First-principles data

| Formula | Space group | Case | Theory | Remark | Result |
|---|---|---|---|---|---|
| Nb_Mo+F_S complex, two substituents on neighbouring sites, in isolated free-standing monolayer 2H-MoS2 | - | - | r²SCAN+rVV10 | such values missed their lab check | trap level Et − Ev (0/1-) 1.84 eV; trap depth Ec − Et (0/1-) -0.07 eV; vacuum-aligned ε(0/-1) -4.32 eV |
| sapphire (Al2O3) | - | As at the O position (AsO), μ_tot(q = +1) = 0 μB, μ_tot(q = 0) = 1 μB | HISS | a lower electronic state was found; such values missed their lab check | vertical emission energy for radiative electron capture at charge state +1 2.24 eV; vertical optical transition energy for electron ionization at q = 0 6.81 eV; vertical emission energy for radiative hole capture at charge state 0 2.64 eV; E_opt (vertical), hole photoionization to the valence band from charge +1 7.21 eV |
| Mo(CH2CHCH2)Cp(CO)2 adsorbed on Mo(321) precovered with 10.8 O per nm² | - | simulation cell of 1.67 nm² in the surface plane | r²SCAN+rVV10//rev-vdW-DF2 | the same calculation in rev-vdW-DF2 missed its lab check on clean surfaces; an adsorbed state may be short-lived; it may split as it lands; an adsorbate's ring lies on the surface, and has nearly left its metal; it binds differently on the clean surface | weakening of adsorption relative to the clean surface (positive if weaker) 5.32 eV |
| F_ad on the Se-terminated surface of free-standing monolayer WSSe (Janus 2H) | - | - | dielectric-dependent range-separated hybrid r²SCAN | - | most stable charge state for EF at midgap -1 e; q_max (stable charge states) 1 e; minimum stable defect charge q_min -1 e |
| GaSb | F-43m, cubic | substitutional S on the Sb site at the Sb-core 30° Shockley partial, Burgers vector 1/6⟨112⟩, line along ⟨110⟩, glide plane (111), core structure: glide set, with its core atoms paired along the line, one defect per 17.3 Å of line | dielectric-dependent r²SCAN hybrid on r²SCAN geometries | the same calculation in r2SCAN missed its lab check in Si; includes the potential of a charged line, which depends on the cell; an electronic state is unsure | Eb to the dislocation (Eb > 0 attractive), EF at midgap, q_core = -1, q_bulk = +1 0.83 eV |
| β-Si3N4(10-10) surface terminated with 4.5 NH2 and 4.5 NH per nm² | - | band of the rock of NH2 bonded to Si (2 modes per cell) at the reacting site before the step N-H* + SiMe3(NMe2) → N-SiMe3* + HNMe2, lateral cell size 1.3 nm² | PBEsol | not checked against measurements; rough, from few k-points | in-plane IR intensity per cell (x + y) 430 km/mol |
| *CH2CHCH → *CHCHCH + *H over Ir(100) | - | - | rev-vdW-DF2 | not checked against measurements | reaction energy with each species adsorbed separately -0.57 eV |
| α-cristobalite SiO2(101) with 4.9 single silanols per nm² | - | band of the O-H stretch of OH bonded to Ga (one mode per cell) at the reacting site after the step Ga-O-H* + HfCl4 → Ga-O-HfCl3* + HCl (earlier: GaMe3 binds at O-H and loses Me as CH4, then H2O replaces the grafted group's Me with OH, releasing CH4 (twice)), 1.6 nm² cell | r²SCAN+rVV10 | such values missed their lab check in r2SCAN+rVV10; the product may have lower forms | harmonic vibrational frequency 3832 cm^-1; anharmonic vibrational frequency in the Morse approximation 3647 cm^-1; harmonic frequency with H replaced by D 2791 cm^-1 |